[r2SCAN] an extra Cu atom in hydrogenated amorphous carbon (a-C:H) with 36% H, Fermi level at mid-gap (remark: not checked against measurements; the glass is a bond-switching model): stable charge state q = 0.00 e
[r2SCAN+rVV10 on r2SCAN geometries] Sb atom inserted into amorphous Al₂O₃, EF at midgap (remark: not checked against measurements; a learned potential made the glass): stable charge state q = 1 e
[HSE06 on r2SCAN geometries] cubic germanium (Fd-3m), Ge vacancy at the Lomer dislocation, Burgers vector 1/2⟨110⟩, line along ⟨110⟩, glide plane (001), core structure: 5/7 ring, one defect per 16.1 Å of line (remark: not checked against measurements; an electronic state is unsure; the crystal between the cell's cores is strongly sheared): stable q (core site, EF 12% of the way from VBM to CBM) = 0.00 e, stable q (bulk site, EF 12% of the way from VBM to CBM) = 0.00 e, charge transition level ε(0/-1) in the bulk, relative to the VBM = 0.23 eV, charge transition level ε(-1/-2) in the bulk, relative to the VBM = 0.34 eV, charge transition level ε(-2/-3) in the bulk, relative to the VBM = 0.56 eV
[HSE06 on r2SCAN geometries] cubic silicon (Fd-3m), interstitial ruthenium atom at a pure-edge Lomer dislocation, Burgers vector 1/2⟨110⟩, line along ⟨110⟩, glide plane (001), core structure: 5/7 ring, one defect per 15.4 Å of line (remark: not checked against measurements; the crystal between the cell's cores is strongly sheared): stable q (core site, EF − EV = Eg/2) = 0.00 e, stable q (bulk site, EF − EV = Eg/2) = 0.00 e, Fermi level above the bulk VBM at which the defect at the core changes between charge states 0 and -1 = 0.61 eV, Fermi level above the bulk VBM at which the defect at the core changes between charge states -1 and -2 = 0.87 eV, charge transition level ε(+1/0) in the bulk, relative to the VBM = 0.12 eV, charge transition level ε(0/-1) in the bulk, relative to the VBM = 1.14 eV
[PBEsol on r2SCAN geometries] an extra Rh atom in hydrogenated amorphous silicon carbide (SiC:H) with 42% H, Fermi level at mid-gap (remark: not checked against measurements; the glass is a bond-switching model; no lower charge was tried): stable charge state q = -1 e
[r2SCAN+rVV10 on r2SCAN geometries] additional Cd atom in F-doped silica glass (SiOF) with 7% F, EF at midgap (remark: not checked against measurements; the glass is a bond-switching model; no lower charge was tried): stable charge state q = 0.00 e
[PBEsol on r2SCAN geometries] extra Mo atom in organosilicate glass (SiCOH) with one methyl group to three Si, EF at midgap (remark: not checked against measurements; the glass is a bond-switching model; a higher charge may be more stable): stable charge state q = 1 e
[HSE06 on r2SCAN geometries] hexagonal gallium(III) nitride (P6₃mc), Ti_Ga at an a-type edge threading dislocation, Burgers vector 1/3⟨11-20⟩, line along [0001], glide plane (1-100), core structure: 5/7 ring, one defect per 10.4 Å of line (remark: not checked against measurements): stable q (core site, EF 51% of the way from VBM to CBM) = 1 e, stable q (bulk site, EF 51% of the way from VBM to CBM) = 1 e, Fermi level above the bulk VBM at which the defect at the core changes between charge states +1 and 0 = 1.70 eV, Fermi level above the bulk VBM at which the defect at the core changes between charge states 0 and -1 = 2.26 eV, charge transition level ε(+1/0) in the bulk, relative to the VBM = 2.94 eV